Simulation summary

* AcAs in Fm-3m: r2SCANh total magnetic moment per atom 0.0 μ_B/atom
* ZnGe4Te5 in P3m1: r2SCAN+rVV10 total magnetic moment per atom 0.0 μ_B/atom
* MgZn4InGaO8 in R3m: DFT (r2SCAN) total magnetic moment per atom 0.0 μ_B/atom
* ScTaNb4S18 in Pm: vdW-DF-cx total magnetic moment per atom 0.0 μ_B/atom
* Ca5Hg6O11 in Cmcm: r2SCAN0 total magnetic moment per atom 0.0 μ_B/atom
* MoO2F in P63/m: r2SCAN+U (remark: the magnetic order is undecided) total magnetic moment per atom 0.1 μ_B/atom
* PoTe4At5 in I4/mmm: DFT (r2SCAN) total magnetic moment per atom 0.0 μ_B/atom
* Pd6Au2O9 in P-1: DFT (r2SCAN) total magnetic moment per atom 0.0 μ_B/atom